Calculated properties

* CaIn2OS3 in Cm, #8: HSE06 calculated band gap 2.56 eV
* AlGa4P6Y in P3m1, #156: vdW-DF3-opt1 calculated band gap 1.03 eV